DFT results

Q: What does SOGGA give for MgScAgNi (F-43m) (on the lattice of MgScPdNi)?
A: The density of states within about 0.2 eV of the Fermi energy is 0.640 states/eV per atom, the average band velocity magnitude at EF is 5.497 10⁵ m/s and the maximum local spin moment is 0.000 μB.

Q: What does PBEsol give for ZrHfPt (P4/nmm) (on the lattice of ZrTiPt) (remark: doubtful)?
A: The density of states within about 0.2 eV of the Fermi energy is 0.477 states/eV per atom.

Task: estimate the HSE06 result for Sr2Si3Al5 (P-4m2) (remark: doubtful).
Answer: density of states within about 0.2 eV of the Fermi energy 0.331 states/eV per atom

Task: estimate the r²SCAN result for TiPd7 (I4/mmm) (+2.4% biaxial strain in the (100) plane).
Answer: density of states within about 0.2 eV of the Fermi energy 0.716 states/eV per atom, energy difference ΔE with respect to the unstrained lattice 8.324 meV atom⁻¹ and ⟨σ∥⟩ (tension positive) 3.789 GPa

Q: What does HSE06 give for Zr4C2SSe (P-6m2)?
A: The density of states within about 0.2 eV of the Fermi energy is 0.175 states/eV per atom, the arithmetic mean of the Voigt and Reuss shear moduli is 121.4 GPa, the VRH Young's modulus is 294.3 GPa, the c11 is 307.1 GPa, the c12 is 87.71 GPa and the c13 is 103.4 GPa.

Q: What does BLYP give for Ta2ZrCN2 (P3m1)?
A: The density of states within about 0.2 eV of the Fermi energy is 0.407 states/eV per atom.

Task: estimate the r2SCAN+SOC result for Pd3Au (I4/mmm) (at 2 GPa).
Answer: density of states within about 0.2 eV of the Fermi energy 1.433 states/eV per atom and average band velocity magnitude at EF 2.510 10⁵ m/s

Q: What does mBEEF give for La2GaSi3 (Pmm2) (on the lattice of Sr2GaSi3)?
A: The density of states within about 0.2 eV of the Fermi energy is 0.554 states/eV per atom.

Q: What does r2SCAN+rVV10 give for YZnNiSn2 (I-4m2) (on the lattice of YZnNiGe2)?
A: The density of states within about 0.2 eV of the Fermi energy is 0.196 states/eV per atom.

Task: estimate the PBEsol result for Sc3Pd2Al3Si (P-62m).
Answer: density of states within about 0.2 eV of the Fermi energy 0.430 states/eV per atom, arithmetic mean of the Voigt and Reuss shear moduli 59.19 GPa, VRH Young's modulus 150.6 GPa, c11 195.7 GPa, c12 68.60 GPa and c13 81.00 GPa

Task: estimate the HSE06 result for NiAs-type TiS (+1.5% shear strain between [11-20] and [1-100]).
Answer: density of states within about 0.2 eV of the Fermi energy 0.334 states/eV per atom, average band velocity magnitude at EF 3.344 10⁵ m/s, energy difference ΔE with respect to the unstrained lattice 0.145 meV atom⁻¹ and shear stress component 0.466 GPa

Task: estimate the r²SCAN result for Pb2Ge3 (R3m).
Answer: density of states within about 0.2 eV of the Fermi energy 0.139 states/eV per atom

Task: estimate the r²SCAN result for VMoSi2 (Pmm2).
Answer: density of states within about 0.2 eV of the Fermi energy 0.552 states/eV per atom, average band velocity magnitude at EF 3.891 10⁵ m/s, directionally averaged bare plasma frequency 4.470 eV and direction-averaged ρλ 11.32 10⁻¹⁶ Ω m²

Q: What does mBEEF give for Cd4LaY (F-43m)?
A: The density of states within about 0.2 eV of the Fermi energy is 0.666 states/eV per atom.

Q: What does PBEsol give for InGeBi (Cm)?
A: The density of states within about 0.2 eV of the Fermi energy is 0.539 states/eV per atom and the average band velocity magnitude at EF is 10.06 10⁵ m/s.

Q: What does PBEsol give for CaAg5Ga (I-4m2)?
A: The density of states within about 0.2 eV of the Fermi energy is 0.363 states/eV per atom, the arithmetic mean of the Voigt and Reuss shear moduli is 19.78 GPa, the VRH Young's modulus is 55.16 GPa, the c11 is 104.3 GPa, the c12 is 87.00 GPa and the c13 is 60.94 GPa.